Simulation summary

With r²SCAN+rVV10, we obtain for antipolar Pbca-Hf0.5Zr0.5O2 with 9.38% of the host cations replaced by aluminum and 9.38% by phosphorus (stress-free, one quasi-random Hf13Zr13Al3P3O64 cell) (remark: not checked against measurements) a calculated band gap (counting any defect levels) of 3.88 eV.
Calculations on Be on Zn's site in zinc-blende ZnSe in F-43m (neutral, 1e20 defects/cm³) with HSE06 (partly with r²SCAN force constants) + T-matrix and Boltzmann transport (remark: the same calculation in r2SCAN missed its lab check; a lower structure may have been missed; this charge state may not be the stable one) yield a reduction of the lattice thermal conductivity at 300 K of 15 % and an added thermal resistivity at 300 K of 10 m K/kW.
With HSE06 on r²SCAN+rVV10 geometries, we obtain for Ce on the Al site at the 180° domain boundary on the (10-10) plane in wurtzite AlN (the zigzag inversion boundary IDB*, charge +1, one defect per 93 Å² of wall, wall moving held flat) (remark: not checked against measurements; uncorrected for its images' field, which can attract the wall) a barrier for the wall to step through the defect (easier direction) of 2.798 eV, a barrier for the wall to step through the defect (harder direction) of 2.879 eV, a highest overall climb for the wall to pass the defect (easier direction) of 3.131 eV and a highest overall climb for the wall to pass the defect (harder direction) of 3.167 eV.
Calculations on InP (F-43m) with Si replacing 3.7% of the P atoms (7.3×10²⁰ cm⁻³) (periodic array of neutral dopants, at the undoped r2SCAN+rVV10 lattice, no spin-orbit coupling) with r2SCAN meta-GGA (remark: the same calculation in HSE06 missed its lab check) yield a calculated change in the band gap (undoped host with as many holes in jellium) of 0.014 eV, a rise of the absorption edge (undoped host with as many holes in jellium) of 0.373 eV, an optical effective mass (undoped host with as many holes in jellium) of 0.520 m_e and a unscreened plasma energy (undoped host with as many holes in jellium) of 1.39 eV.
Calculations on the aqueous SiF3-OSi(OH)F2 + F⁻ reaction (Si–O cleavage, SiO2 cluster model) (3 further explicit waters, etchant at 1 mol/L, associative path) with ωB97M-V/SMD//B3LYP-D4 (remark: this method missed its lab check) yield a Gibbs energy of the reactant complex relative to the separated reactants (25 °C) of 5.1 kJ/mol, a Gibbs energy of the first intermediate relative to the separated reactants (adduct, 25 °C) of -37.4 kJ/mol, a Gibbs energy of the second transition state relative to the separated reactants (Si-F forms and H transfer, 25 °C) of 1.5 kJ/mol, a Gibbs energy of the second intermediate relative to the separated reactants (adduct, 25 °C) of -2.9 kJ/mol, a Gibbs energy of the third intermediate relative to the separated reactants (adduct, 25 °C) of -24.5 kJ/mol and a Gibbs energy of the product complex relative to the separated reactants (25 °C) of -44.6 kJ/mol.
Calculations on the reaction Ru(C2H5)Cp(CO)2* → Ru(CH3CH)Cp(CO)2* + H* on Ru(10-15) with harmonic transition-state theory on optB88-vdW//rev-vdW-DF2 (remark: the same calculation in rev-vdW-DF2 missed its lab check on barriers) yield a log10 of the forward rate constant in s⁻¹ (200 °C) of 6.0, a log10 of the forward rate constant in s⁻¹ (300 °C) of 7.2, a log10 of the forward rate constant in s⁻¹ (400 °C) of 8.1, a log10 of the backward rate constant in s⁻¹ (300 °C, per site at unit coverages) of 0.5 and a log10 of the reaction probability per collision from the gas (300 °C) of 0.0.
Calculations on the reaction O-H* + Hf(OtBu)4 → O-Hf(OtBu)3* + tBuOH (Hf(OtBu)4 = tetrakis(tert-butoxo)hafnium) at a full inhibitor layer of acetic acid (bound by AcOH + OH* → C2H3O2* + H2O; 3.4 per nm²), less one molecule per cell, on a-SiO2 with a surface OH coverage of 4.1 per nm² (1.45 nm² cell, gas at 10 Pa) with transition-state theory on HSE06-D3(BJ)//r²SCAN+rVV10 (remark: not checked against measurements; one patch of a glass that a learned potential made; the separated products may be too high; the slab has a lower form; with estimated vibrations) yield a Arrhenius activation energy of desorption of the gaseous product (250 °C) of 0.35 eV and a log10 of the rate constant of desorption of the gaseous product in s⁻¹ (250 °C) of 12.1.
Calculations on the reaction Hf* + 4 F* + pyridine(g) → Hf vacancy + HfF4(py)(g) (py = pyridine) at a top Hf atom (originally bonded to 6 F) on HfF4(100) surface (1.52 nm² cell) with rev-vdW-DF2//r²SCAN+rVV10 (remark: not checked against measurements) yield an overall reaction energy per atom removed of 1.63 eV.
Calculations on dissociative electron ionisation of an isolated LuOF molecule into LuF⁺, atomic oxygen and 2 outgoing electrons with CCSD(T)//ωB97X-D3(BJ) (remark: not checked against measurements) yield a thermochemical threshold energy at 0 K of 12.14 eV.
With LAK on r²SCAN geometries, we obtain for a Zn atom (bonded to 4 O; 3.26 Å from the defect) at interstitial H (charge -1; as H on metal; nearest metals In at 1.7 Å, Ga at 2.7 Å, Zn at 3.0 Å, Zn at 3.3 Å and Ga at 3.5 Å) in low-density amorphous InGaZnO4 (5.24 g/cm³) (remark: such values missed their lab check; a learned potential made the glass; usually not the lowest form at this charge) a quadrupole coupling C_Q of ⁶⁷Zn of 20.8 MHz.
With scalar-relativistic ωB97M-V, we obtain for a pair of neutral N and Cl atoms in vacuum (lowest electronic state found, relative to the separate atoms) (remark: not checked against measurements) an interaction energy (0.35 Å apart) of 820.8 eV, an interaction energy (0.4 Å apart) of 586.1 eV, an interaction energy (0.45 Å apart) of 433.4 eV, an interaction energy (0.5 Å apart) of 330.7 eV, an interaction energy (0.6 Å apart) of 205.5 eV and an interaction energy (0.7 Å apart) of 122.3 eV.
Calculations on a free-standing (-111) film of 5 cation layers cut from monoclinic (P21/c) ZrO2 (with 1 × (O replaced by 2 Cl) on each face per 44 Å² cell) with one-shot HSE06 on r²SCAN+rVV10 orbitals and geometries (remark: this method missed its lab check; the k-mesh can miss a band edge) yield an ionisation energy (from the bulk band edge, mean of both faces) of 8.80 eV.
Calculations on the reaction AsH3(g) → AsH2* + H* (dissociative adsorption) at the two atoms of one dimer (bare As and bare As) on clean GaAs(001)-β2(2×4) (the dimer is a top one, 2.55 nm² cell) with r²SCAN+rVV10 (remark: not checked against measurements; the adsorbed state is at another site) yield an adsorption energy before reaction (negative if bound) of -0.68 eV.
Calculations on calcium-doped ZrO2 in the polar Pca2_1 phase, Ca on 3.12% of cation sites with compensating V_O on 1.56% of O sites ((001) film at -2% biaxial strain, one quasi-random Zr31CaO63 cell, uniform polarization reversal through the tetragonal structure) with DFT-LDA (remark: the same calculation in r2SCAN+rVV10 missed its lab check; real films switch at far lower fields) yield an intrinsic coercive field from the path's steepest slope (forward) of 9.1 MV/cm and an intrinsic coercive field from the path's steepest slope (backward) of 8.7 MV/cm.
Calculations on MoCl5 adsorbed on a full inhibitor layer of trimethoxy(propyl)silane (bound by Si(nPr)(OMe)3 → SiC5H13O2* + CH3O*; 1.3 per nm²) on bare C54-TiSi2(001) slab (1.57 nm² cell) with rev-vdW-DF2//r²SCAN+rVV10 (remark: not checked against measurements; includes a rearrangement of the surface; its electronic state is in doubt; the inhibitors move aside, over an unknown barrier; the slab has a lower form) yield a molecular adsorption energy (negative if bound) of -5.00 eV.
With RPBE//rev-vdW-DF2, we obtain for SiHCl3 adsorbed on Si-terminated NbSi2(10-12) (remark: the same calculation in rev-vdW-DF2 missed its lab check; some starts fell apart, so it may be short-lived) an adsorption energy (negative if bound) of 0.21 eV and a formation energy (against HCl(g), SiH4(g) and H2(g)) of -1.93 eV.
Calculations on Pca2₁ Hf0.5Zr0.5O2 with 12.5% Te on the cation sites (stress-free, one quasi-random Hf14Zr14Te4O64 cell, single domain, axis 1 the long one and 3 along the polarization as counted from fluorite) with r2SCAN meta-GGA (remark: not checked against measurements; functionals disagree widely) yield a piezoelectric constant d33 of 0.0 pm/V and a piezoelectric constant d33,f of a clamped film (along c) of -1.79 pm/V.
Calculations on MoO2Cl2 adsorbed on a full inhibitor layer of bis(dimethylamino)dimethylsilane (bound by SiMe2(NMe2)2 + H* → SiC4H12N* + C2H7N; 1.8 per nm²), less one molecule per cell, on amorphous Al2O3 with 7.2 OH per nm² (1.11 nm² cell) with HSE06-D3(BJ)//r²SCAN+rVV10 (remark: not checked against measurements; includes a rearrangement of the surface; one patch of a glass that a learned potential made; the slab has a lower form) yield a molecular adsorption energy (negative if bound) of -1.54 eV.
With binary-encounter-Bethe (BEB) theory on Hartree-Fock orbitals with an ωB97M-V threshold, we obtain for gaseous Sn(NMe2)4 (name: tetrakis(dimethylamido)tin (TDMASn)) (remark: not checked against measurements) a peak total electron-impact ionization cross section of 34.7 Å² and an electron energy at the peak of the ionization cross section of 75 eV.
Calculations on a Sc-on-Ga substitution complexed with a Ga vacancy (ScGa–VGa) in wurtzite gallium mononitride (net spin 2 μB at charge -1 and 1 μB at charge -2) with HISS (remark: this method missed its lab check) yield a transition level above valence band (-1/-2) of 2.25 eV and a transition level below conduction band (-1/-2) of 1.81 eV.
Calculations on one impact of a neutral 42 eV Ar atom on (0001) face of graphite (incident along the normal, on a line that passes 0.08 Å from C at the top and 1.36 Å from C at the top, slab at 0 K, at the moment of the greatest force on the projectile) with PBEsol on r²SCAN geometries (remark: not checked against measurements; one trajectory, not a mean) yield a potential energy (relative to the slab at rest and the projectile far away) of 19.05 eV.
Calculations on tetragonal PbTi0.833Zr0.167O3 with a 180° domain wall parallel to (100) (one random arrangement of 180 sites) with LDA on r²SCAN+rVV10 geometries (remark: not checked against measurements; the walls aren't all flat; may not be converged with the cell's length) yield a mean barrier for the wall to move one step, held flat of 84 mJ/m².
Calculations on the gas-phase reaction AlH2(EtCp) → AlH2(CH3) + cyclo[C(CH2)CHCHCHCH] with transition-state theory on ωB97M-V//PBE0-D3(BJ) with Lindemann falloff (remark: this method missed its lab check on main-group rates; a bond opens before this saddle, over an unknown barrier) yield a log10 of an upper bound on the rate constant in s⁻¹ (300 °C, in 100 Pa of N2) of -6.7.
Calculations on the reaction Sc* + 3 F* + Hacac(g) → Sc vacancy + ScF2(acac)(g) + HF(g) at a top Sc atom (originally bonded to 6 F) on hexacoordinate site on the (100) face of ScF3 (1.62 nm² cell) with rev-vdW-DF2//r²SCAN+rVV10 (remark: r2SCAN+rVV10 missed its lab check on which materials etch; includes a rearrangement of the surface; the vacancy's form may be peculiar to r2SCAN+rVV10) yield an overall reaction energy per atom removed of 3.53 eV.
Calculations on an O atom (bonded to 2 In and 2 Zn; 3.53 Å from the defect) at an O vacancy (charge +2; the missing O was bonded to 2 In and 2 Zn; nearest metals Zn at 2.2 Å, Zn at 2.4 Å, In at 2.5 Å, In at 2.7 Å and Ga at 2.9 Å) in amorphous 2:1:1 indium-gallium-zinc oxide with r2SCAN meta-GGA (remark: not checked against measurements; a learned potential made the glass; includes a lasting rearrangement of the glass; without the cell's charged background, about 0.2 eV higher per unit of positive charge; with the core hole its sign may differ) yield an initial-state O 1s binding-energy shift (relative to its element's mean in the defect-free film) of -0.12 eV and an initial-state O 1s binding-energy shift (relative to the same atom without the defect) of 0.12 eV.
With ωB97M-V//ωB97X-D3(BJ), we obtain for gaseous RhOCl2 (name: dichlorooxorhodium) an electronic energy of the quartet relative to the doublet of 0.62 eV.
With spin-polarized r²SCAN+rVV10 on geometries relaxed without spin, we obtain for a ferroelectric Pca2_1 Hf0.5Zr0.5O2(001) film sandwiched between O-terminated RuO2(100) electrodes under short-circuit conditions (8 cation planes thick, ordered alloy, rutile RuO2 strained to fit the film, abrupt single-domain model, polarization counted from cubic fluorite, polarized from bottom to top, with one O vacancy in the outermost layer at the bottom interface, one per 79 Å², neutral cell) (remark: not checked against measurements; an energy is sensitive to spin; the film became distorted at an interface) a vacancy formation energy (relative to O2 at 0 K, uncorrected) of 2.11 eV.
With r²SCAN+rVV10, we obtain for a loss peak (mostly the bend of OH bonded to two Hf) in the infrared difference spectrum (after less before, reacting groups only, field normal to the surface, 20 cm-1 line width) of the step O-H* + HfI4 → O-HfI3* + HI on hydroxylated monoclinic HfO2(-111), with 2.3 terminal OH and 2.3 bridging OH per nm² (1.3 nm² cell) (remark: such values missed their lab check in r2SCAN+rVV10; the product may have lower forms) a harmonic wavenumber of 1087 cm-1.
With RPBE on rescaled PBEsol geometries, we obtain for a suspended 0.61 nm diameter [2-1-10]-oriented nanowire of hexagonal cobalt metal in P63/mmc, no. 194 (7 atoms per repeat) (remark: not checked against measurements) an excess energy over the bulk crystal (0 K) of 1.016 eV/atom and an excess energy per nominal surface area (0 K) of 2.30 J/m².
With r²SCAN+rVV10, we obtain for a 3-atom Ag cluster on bare TiN(100) (unreacted with the surface) (remark: this method missed its lab check) an energy of the heaped or upright form less the flat-lying form of 0.60 eV.
With r²SCAN+rVV10, we obtain for the etch step *WBr2 + *Br → WBr3(g) (the W is an adatom, and takes Br from the terrace) on W(110) with 3.5 Br/nm² on the terrace (1.13 nm² cell) (remark: not checked against measurements; the open-shell product is less sure) a reaction energy (to the separated products) of 6.93 eV and a desorption energy of the gaseous product of 6.00 eV.
With r²SCAN+rVV10, we obtain for a freestanding (111)-oriented monoclinic Hf0.5Zr0.5O2 (P21/c) thin film with a thickness of 5 cation layers (Hf and Zr in alternate planes, with 2 × (O replaced by 2 F) on each face per 49 Å² cell) (remark: not checked against measurements) a surface energy (mean of both faces, relative to the crystal and free HF and H2O at 0 K) of 0.17 J/m2, an energy relative to the bulk monoclinic (P21/c) phase and free HF and H2O at 0 K of 51.6 meV per cation, an energy change from the bare film (per O replaced by 2 F, taking up HF and giving off H2O, negative if favorable) of -2.255 eV, a magnitude of the difference between its faces' vacuum levels of 0.06 eV and a change in ionisation energy from the bare film (from the bulk band edge, mean of both faces) of 1.21 eV.